Relaxed structures from a DFT study of NO adsorbed on Rh(111) precovered with 3.0 PF3 per nm²

They can include metastable forms and reference structures, such as a clean host or a free molecule. Learned potentials proposed many of the starting structures, and made any amorphous part.

A slab (F9NOP3Rh64), relaxed in rev-vdW-DF2 with the first 32 atoms held:
78
Lattice="10.7803 0 0 -5.3901 9.336 0 0 0 22.5" pbc="T T F"
Rh 0 1.556 6
Rh 2.695 1.556 6
Rh 5.39 1.556 6
Rh 8.085 1.556 6
Rh -1.347 3.89 6
Rh 1.347 3.89 6
Rh 4.043 3.89 6
Rh 6.738 3.89 6
Rh -2.695 6.224 6
Rh 0 6.224 6
Rh 2.695 6.224 6
Rh 5.39 6.224 6
Rh -4.043 8.558 6
Rh -1.348 8.558 6
Rh 1.348 8.558 6
Rh 4.043 8.558 6
Rh 1.347 0.778 8.2
Rh 4.043 0.778 8.2
Rh 6.738 0.778 8.2
Rh 9.433 0.778 8.2
Rh 0 3.112 8.2
Rh 2.695 3.112 8.2
Rh 5.39 3.112 8.2
Rh 8.085 3.112 8.2
Rh -1.347 5.446 8.2
Rh 1.347 5.446 8.2
Rh 4.043 5.446 8.2
Rh 6.738 5.446 8.2
Rh -2.695 7.78 8.2
Rh 0 7.78 8.2
Rh 2.695 7.78 8.2
Rh 5.39 7.78 8.2
Rh -0.004 0.007 10.38
Rh 2.695 0 10.389
Rh 5.378 0.004 10.381
Rh 8.079 0.004 10.376
Rh 1.349 2.336 10.362
Rh 4.036 2.331 10.36
Rh 6.729 2.334 10.361
Rh 9.428 2.339 10.383
Rh -2.695 4.669 10.373
Rh -0.009 4.667 10.372
Rh 2.682 4.67 10.365
Rh 5.395 4.666 10.366
Rh -4.045 7.011 10.374
Rh -1.352 7.009 10.355
Rh 1.337 7.014 10.38
Rh 4.039 7.009 10.358
Rh -0.001 1.56 12.53
Rh 8.073 1.564 12.525
Rh 1.316 3.92 12.52
Rh 6.745 3.916 12.514
Rh -2.705 6.227 12.522
Rh -0.009 6.229 12.521
Rh 2.7 6.214 12.526
Rh 5.366 6.219 12.526
Rh -1.357 8.517 12.52
Rh 4.03 8.558 12.525
Rh 2.665 1.569 12.617
Rh 5.406 1.562 12.622
Rh 4.032 3.931 12.611
Rh -1.356 3.893 12.706
Rh -4.054 8.557 12.705
Rh 1.345 8.557 12.699
N 4.048 2.357 13.877
P -1.376 3.914 14.844
P -4.141 8.471 14.843
P 1.33 8.589 14.84
O 4.053 2.376 15.085
F 7.4 0.449 15.611
F -0.635 2.767 15.632
F 8.029 3.849 15.61
F -0.756 5.142 15.617
F -3.775 7.122 15.577
F 2.014 7.409 15.63
F -0.048 8.591 15.605
F 5.272 8.75 15.58
F 2.155 0.093 15.699

A slab (F9NOP3Rh64), relaxed in rev-vdW-DF2 with the first 32 atoms held:
78
Lattice="10.7803 0 0 -5.3901 9.336 0 0 0 22.5" pbc="T T F"
Rh 0 1.556 6
Rh 2.695 1.556 6
Rh 5.39 1.556 6
Rh 8.085 1.556 6
Rh -1.347 3.89 6
Rh 1.347 3.89 6
Rh 4.043 3.89 6
Rh 6.738 3.89 6
Rh -2.695 6.224 6
Rh 0 6.224 6
Rh 2.695 6.224 6
Rh 5.39 6.224 6
Rh -4.043 8.558 6
Rh -1.348 8.558 6
Rh 1.348 8.558 6
Rh 4.043 8.558 6
Rh 1.347 0.778 8.2
Rh 4.043 0.778 8.2
Rh 6.738 0.778 8.2
Rh 9.433 0.778 8.2
Rh 0 3.112 8.2
Rh 2.695 3.112 8.2
Rh 5.39 3.112 8.2
Rh 8.085 3.112 8.2
Rh -1.347 5.446 8.2
Rh 1.347 5.446 8.2
Rh 4.043 5.446 8.2
Rh 6.738 5.446 8.2
Rh -2.695 7.78 8.2
Rh 0 7.78 8.2
Rh 2.695 7.78 8.2
Rh 5.39 7.78 8.2
Rh -0.001 0.003 10.378
Rh 2.695 0.007 10.365
Rh 8.085 0 10.356
Rh -1.345 2.338 10.381
Rh 1.346 2.341 10.381
Rh 4.03 2.343 10.36
Rh 6.737 2.342 10.363
Rh -2.697 4.676 10.372
Rh 0.002 4.667 10.352
Rh 2.689 4.669 10.386
Rh 5.384 4.664 10.366
Rh -1.357 6.998 10.371
Rh 1.343 7 10.379
Rh 4.04 7 10.379
Rh 6.731 7.006 10.382
Rh -0.008 9.333 10.362
Rh 8.058 1.559 12.528
Rh -1.36 3.896 12.524
Rh 1.294 3.925 12.519
Rh 6.757 3.9 12.517
Rh -0.015 6.231 12.522
Rh 5.373 6.221 12.529
Rh -1.346 8.536 12.513
Rh -4.049 8.567 12.527
Rh 1.332 8.581 12.529
Rh 4.031 8.568 12.52
Rh 2.679 1.541 12.616
Rh 5.419 1.538 12.613
Rh 4.048 3.906 12.616
Rh -0.012 1.56 12.697
Rh -2.709 6.231 12.704
Rh 2.684 6.237 12.705
N 4.051 2.316 13.876
P 0.01 1.566 14.838
P -2.712 6.239 14.841
P 2.643 6.342 14.844
O 4.054 2.299 15.083
F 0.675 0.367 15.616
F 9.426 1.602 15.625
F 0.728 2.746 15.598
F -2.002 5.068 15.623
F 6.694 6.211 15.615
F 1.255 6.461 15.586
F -2.054 7.444 15.613
F 3.381 7.529 15.578
F 3.238 5.162 15.696

A slab (F9NOP3Rh64), relaxed in rev-vdW-DF2 with the first 32 atoms held:
78
Lattice="10.7803 0 0 -5.3901 9.336 0 0 0 22.5" pbc="T T F"
Rh 0 1.556 6
Rh 2.695 1.556 6
Rh 5.39 1.556 6
Rh 8.085 1.556 6
Rh -1.347 3.89 6
Rh 1.347 3.89 6
Rh 4.043 3.89 6
Rh 6.738 3.89 6
Rh -2.695 6.224 6
Rh 0 6.224 6
Rh 2.695 6.224 6
Rh 5.39 6.224 6
Rh -4.043 8.558 6
Rh -1.348 8.558 6
Rh 1.348 8.558 6
Rh 4.043 8.558 6
Rh 1.347 0.778 8.2
Rh 4.043 0.778 8.2
Rh 6.738 0.778 8.2
Rh 9.433 0.778 8.2
Rh 0 3.112 8.2
Rh 2.695 3.112 8.2
Rh 5.39 3.112 8.2
Rh 8.085 3.112 8.2
Rh -1.347 5.446 8.2
Rh 1.347 5.446 8.2
Rh 4.043 5.446 8.2
Rh 6.738 5.446 8.2
Rh -2.695 7.78 8.2
Rh 0 7.78 8.2
Rh 2.695 7.78 8.2
Rh 5.39 7.78 8.2
Rh 2.699 0.004 10.364
Rh 8.081 0.011 10.375
Rh 1.348 2.344 10.364
Rh 4.041 2.341 10.359
Rh 6.736 2.342 10.377
Rh 9.415 2.338 10.377
Rh -0.003 4.667 10.354
Rh 2.695 4.673 10.382
Rh 5.389 4.657 10.366
Rh 8.077 4.678 10.372
Rh -1.356 7 10.369
Rh 1.346 7.008 10.38
Rh 4.032 6.999 10.38
Rh 6.732 6.999 10.378
Rh -0.003 9.335 10.362
Rh 5.384 9.329 10.362
Rh 0.016 1.554 12.523
Rh -1.345 3.892 12.52
Rh 1.289 3.906 12.519
Rh 6.749 3.919 12.515
Rh -0.015 6.226 12.521
Rh 5.373 6.226 12.527
Rh -1.352 8.537 12.51
Rh -4.06 8.581 12.529
Rh 1.325 8.572 12.525
Rh 4.051 8.563 12.526
Rh 2.658 1.546 12.615
Rh 5.396 1.536 12.616
Rh 4.042 3.907 12.617
Rh 8.088 1.559 12.699
Rh -2.707 6.235 12.708
Rh 2.679 6.23 12.7
N 4.036 2.317 13.877
P 8.054 1.621 14.839
P -2.672 6.28 14.845
P 2.591 6.255 14.841
O 4.042 2.298 15.085
F 7.447 0.412 15.647
F 9.411 1.748 15.63
F 7.271 2.779 15.572
F 2.655 4.902 15.641
F -1.723 5.291 15.626
F 6.784 5.989 15.647
F 1.321 6.858 15.558
F 3.692 7.04 15.649
F -2.255 7.605 15.589

A slab (F9NOP3Rh64), relaxed in rev-vdW-DF2 with the first 32 atoms held:
78
Lattice="10.7803 0 0 -5.3901 9.336 0 0 0 22.5" pbc="T T F"
Rh 0 1.556 6
Rh 2.695 1.556 6
Rh 5.39 1.556 6
Rh 8.085 1.556 6
Rh -1.347 3.89 6
Rh 1.347 3.89 6
Rh 4.043 3.89 6
Rh 6.738 3.89 6
Rh -2.695 6.224 6
Rh 0 6.224 6
Rh 2.695 6.224 6
Rh 5.39 6.224 6
Rh -4.043 8.558 6
Rh -1.348 8.558 6
Rh 1.348 8.558 6
Rh 4.043 8.558 6
Rh 1.347 0.778 8.2
Rh 4.043 0.778 8.2
Rh 6.738 0.778 8.2
Rh 9.433 0.778 8.2
Rh 0 3.112 8.2
Rh 2.695 3.112 8.2
Rh 5.39 3.112 8.2
Rh 8.085 3.112 8.2
Rh -1.347 5.446 8.2
Rh 1.347 5.446 8.2
Rh 4.043 5.446 8.2
Rh 6.738 5.446 8.2
Rh -2.695 7.78 8.2
Rh 0 7.78 8.2
Rh 2.695 7.78 8.2
Rh 5.39 7.78 8.2
Rh 2.701 0.002 10.366
Rh 5.389 0.004 10.38
Rh 10.766 0.004 10.363
Rh 1.347 2.341 10.36
Rh 4.042 2.34 10.361
Rh 6.725 2.341 10.363
Rh 9.421 2.344 10.38
Rh -0.01 4.668 10.369
Rh 2.687 4.67 10.364
Rh 5.394 4.67 10.381
Rh 8.082 4.664 10.371
Rh -1.354 7.006 10.355
Rh 1.348 7.008 10.379
Rh 4.043 7 10.376
Rh 6.727 6.994 10.373
Rh 2.684 9.334 10.379
Rh 0.002 1.545 12.529
Rh 8.07 1.557 12.525
Rh 1.314 3.916 12.514
Rh 6.758 3.899 12.517
Rh -2.7 6.242 12.521
Rh -0.017 6.228 12.515
Rh 2.683 6.214 12.526
Rh -1.375 8.522 12.518
Rh -4.048 8.584 12.519
Rh 4.043 8.579 12.53
Rh 2.654 1.55 12.62
Rh 5.401 1.562 12.623
Rh 4.019 3.916 12.606
Rh -1.353 3.891 12.711
Rh 5.383 6.236 12.702
Rh 1.337 8.554 12.704
N 4.021 2.348 13.876
P -1.305 3.923 14.849
P 5.427 6.206 14.841
P 1.284 8.478 14.845
O 4.003 2.375 15.083
F 0.05 3.633 15.6
F 6.009 4.942 15.583
F -1.695 5.243 15.619
F 1.219 7.076 15.564
F 6.247 7.307 15.617
F 0.104 9.163 15.628
F 8.562 2.923 15.654
F 4.083 6.328 15.655
F 2.48 9.093 15.665

A slab (F9NOP3Rh64), relaxed in rev-vdW-DF2 with the first 32 atoms held:
78
Lattice="10.7803 0 0 -5.3901 9.336 0 0 0 22.5" pbc="T T F"
Rh 0 1.556 6
Rh 2.695 1.556 6
Rh 5.39 1.556 6
Rh 8.085 1.556 6
Rh -1.347 3.89 6
Rh 1.347 3.89 6
Rh 4.043 3.89 6
Rh 6.738 3.89 6
Rh -2.695 6.224 6
Rh 0 6.224 6
Rh 2.695 6.224 6
Rh 5.39 6.224 6
Rh -4.043 8.558 6
Rh -1.348 8.558 6
Rh 1.348 8.558 6
Rh 4.043 8.558 6
Rh 1.347 0.778 8.2
Rh 4.043 0.778 8.2
Rh 6.738 0.778 8.2
Rh 9.433 0.778 8.2
Rh 0 3.112 8.2
Rh 2.695 3.112 8.2
Rh 5.39 3.112 8.2
Rh 8.085 3.112 8.2
Rh -1.347 5.446 8.2
Rh 1.347 5.446 8.2
Rh 4.043 5.446 8.2
Rh 6.738 5.446 8.2
Rh -2.695 7.78 8.2
Rh 0 7.78 8.2
Rh 2.695 7.78 8.2
Rh 5.39 7.78 8.2
Rh 5.382 0.001 10.379
Rh 8.076 0.005 10.378
Rh 10.774 0.005 10.374
Rh 1.343 2.336 10.355
Rh 4.042 2.33 10.366
Rh 6.736 2.336 10.365
Rh 9.423 2.342 10.379
Rh -2.697 4.674 10.383
Rh -0.011 4.674 10.376
Rh 2.684 4.676 10.36
Rh 5.395 4.67 10.368
Rh -4.041 7.006 10.377
Rh -1.349 7.002 10.358
Rh 1.336 7.011 10.378
Rh 4.04 7.006 10.356
Rh -2.698 9.331 10.376
Rh 8.115 1.542 12.524
Rh -0.001 1.563 12.521
Rh 2.652 1.558 12.522
Rh 1.366 3.891 12.523
Rh -2.709 6.219 12.524
Rh -0.007 6.231 12.525
Rh 2.703 6.208 12.522
Rh 5.368 6.261 12.526
Rh -1.354 8.572 12.522
Rh 4.033 8.556 12.522
Rh 5.372 1.559 12.632
Rh 4.008 3.91 12.628
Rh 6.722 3.902 12.629
Rh -1.348 3.893 12.694
Rh -4.041 8.556 12.706
Rh 1.342 8.561 12.687
N 5.349 3.122 13.918
P -1.275 3.92 14.836
P -4.054 8.575 14.844
P 1.321 8.59 14.83
O 5.334 3.122 15.126
F 2.016 0.435 15.613
F 7.371 0.465 15.594
F -0.825 2.619 15.607
F -0.318 4.942 15.565
F -3.366 7.394 15.63
F 2.026 7.425 15.621
F -0.055 8.57 15.6
F 5.352 8.576 15.617
F 8.203 4.222 15.665
